## rhombohedral SrNiSi2 [R3m, rhombohedral]
mBEEF results
V/N: 19.3 Å³/atom

## Au2P2SeS3 [Cm]
optB88-vdW results
V/N: 23.2 Å³/atom

## V2MoCr [Fm-3m], +1.5% uniaxial strain along [110]
GGA-PBEsol results
V/N: 13.0 Å³/atom

## PbSiO4 [P2/c]
r²SCAN+rVV10 results
V/N: 10.4 Å³/atom

## orthorhombic ZrW2Si6 [C222, orthorhombic]
GGA-PBEsol results
V/N: 14.2 Å³/atom

## trigonal YAlWSe6 [P312, trigonal]
GGA-PBEsol results
V/N: 23.8 Å³/atom

## cubic Ba2CdH6 [Fm-3m, cubic]
HSE results
V/N: 15.1 Å³/atom

## hexagonal dimanganese nitride [P63/mmc, hexagonal]
HSE results
V/N: 8.5 Å³/atom

## HgZn3STe3 [P3m1], +0.8% biaxial strain in the (10-10) plane
PBEsol+U results
V/N: 26.9 Å³/atom

## rhombohedral SbN9 [R-3, rhombohedral]
rVV10 results
V/N: 14.4 Å³/atom

## Ti3Co2Cu3 [P-62m]
GGA-PBEsol results
V/N: 13.0 Å³/atom

## tetragonal Sr2CaSnO [P4/mmm, tetragonal]
B1WC results
V/N: 25.0 Å³/atom